At the PBEsol ΔSCF on r²SCAN+rVV10 geometries level, a surface W atom (bonded to H and 10 W, and to C of the adsorbate; level with the adsorbate-free surface's top heavy atom) beside intact adsorbed benzotriazole on clean W(110) (coverage 0.88 per nm²) (remark: its lab check passed, but had no case like this) shows a core-level W 4f7/2 binding energy (from the Fermi level, calibrated to one measured line) of 31.12 eV and a core-level W 4f7/2 binding-energy shift (relative to the substrate's own line) of -0.27 eV.